Computed values

- adsorbed MoHOCl2 on Mo(110): rev-vdW-DF2 (remark: a pose with a barely broken bond is lower; some starts fell apart, so it may be short-lived) intramolecular Mo–O bond length of the adsorbed species 2.15 angstrom
- Mo(OH)Cl4 adsorbed on the (110) facet of tetragonal-phase MoSi2 terminated by molybdenum and silicon: rev-vdW-DF2 intramolecular Mo–O bond length of the adsorbed species 2.05 angstrom, intramolecular O–H bond length of the adsorbed species 0.98 angstrom